Calculated properties

We ran GGA-PBE on CoCu2 [I4/mmm, No. 139] and found that its mean atomic volume is 11.6 Å³/atom.
We ran GGA-PBE on neutral Zr_Si in reidite (ZrSiO4) [I41/a, No. 88] (24-atom cell) and found that its average displacement of first-nearest-neighbor atoms away from the defect site is 0.268 Å and its largest host-atom relaxation distance is 0.273 Å.